| Compound | Space group | System | Method | Remark | Result |
|---|---|---|---|---|---|
| La<sub>4</sub>Y<sub>2</sub>Si<sub>3</sub>Se<sub>3</sub> | C2/m | - | PET-OMat-S (machine-learned potential) | - | Voigt–Reuss–Hill shear modulus 32.28 GPa; E<sub>Hill</sub> 81.98 GPa; Voigt-Reuss-Hill Poisson ratio ν<sub>VRH</sub> 0.270; v<sub>L</sub> (polycrystal) 4.437 km/s; transverse wave speed c<sub>T</sub> in a polycrystalline solid 2.490 km/s; Debye temperature Θ<sub>D</sub> from the average sound velocity 271.6 K |
| MoRh<sub>2</sub>Co | Cmcm | - | MACE-MPA-0 (machine-learned potential) | - | Voigt–Reuss–Hill shear modulus 136.9 GPa; E<sub>Hill</sub> 352.6 GPa; Voigt-Reuss-Hill Poisson ratio ν<sub>VRH</sub> 0.287; v<sub>L</sub> (polycrystal) 6.443 km/s; transverse wave speed c<sub>T</sub> in a polycrystalline solid 3.518 km/s; Debye temperature Θ<sub>D</sub> from the average sound velocity 490.2 K |
| ordered InP<sub>0.375</sub>Sb<sub>0.625</sub> | Cm | ordered, space group Cm, 54% unlike pairs | PET-OMat-S (machine-learned potential) | - | Voigt–Reuss–Hill shear modulus 22.48 GPa; E<sub>Hill</sub> 57.46 GPa; Voigt-Reuss-Hill Poisson ratio ν<sub>VRH</sub> 0.278; theoretical Vickers hardness (H<sub>v</sub>, empirical model) 3.395 GPa; v<sub>L</sub> (polycrystal) 3.755 km/s; transverse wave speed c<sub>T</sub> in a polycrystalline solid 2.082 km/s |
| Ag2CoSiTe4 | I-4 | - | PET-OMat-S (machine-learned potential) | not the ground state | Voigt–Reuss–Hill shear modulus 13.04 GPa; E<sub>Hill</sub> 35.65 GPa; C<sub>11</sub> 55.33 GPa; C<sub>12</sub> 38.65 GPa; C<sub>13</sub> 39.28 GPa; C<sub>33</sub> 55.77 GPa |